Computed values

GFN1-xTB (tight binding) gives In3GaAlP5 (R3m) a compression modulus of 69 GPa.

SevenNet-0 (machine-learned potential) gives Ba2RuSnO6 (Fm-3m) a compression modulus of 138 GPa.

MACE-MPA-0 (machine-learned potential) gives Nb3W2Mo (P3m1) a compression modulus of 270 GPa.

Experiment gives Fe0.8Ni0.2 (alloy, ε (hcp), P63/mmc) a bulk modulus of 171.8 GPa (high-pressure phase, extrapolated to zero pressure, diamond-anvil XRD). EAM (force field) gives Fe4Ni (I4/mmm) a compression modulus of 202 GPa.

MACE-MPA-0 (machine-learned potential) gives ordered AlAs0.25P0.75 (P-43m) a compression modulus of 95 GPa.

MACE-MPA-0 (machine-learned potential) predicts that L10 AgPd (P4/mmm) has a compression modulus of 106 GPa.

MACE-MPA-0 (machine-learned potential) predicts that Al3BNP3 (Amm2) has a compression modulus of 101 GPa.

PET-OMat-S (machine-learned potential) gives PdNi3Si4 (P21/m) a compression modulus of 157 GPa.

DFT-PBEsol gives cubic CsCdCl3 (Pm-3m) a compression modulus of 36 GPa.

DFT (LDA) gives ordered CdAs0.5P1.5 (C2) a compression modulus of 55 GPa.

DFT-PBEsol predicts that In2AlGaS6 (R3) has a compression modulus of 91 GPa.

PET-OMAD-S+D3(BJ) (machine-learned potential) gives In2Ga2P2SbAs (Cm) a compression modulus of 63 GPa.

PET-OMat-S (machine-learned potential) predicts that LaCe7 (Fm-3m) has a compression modulus of 34 GPa.

GFN1-xTB (tight binding) predicts that In2PAs (P-4m2) has a compression modulus of 60 GPa.

MACE-MPA-0+D3(BJ) (machine-learned potential) predicts that ordered Cd0.25Mg0.75O (Amm2) has a compression modulus of 99 GPa.

PET-MAD-S 1.6 (machine-learned potential) predicts that HfMgB4 (Immm) has a compression modulus of 162 GPa.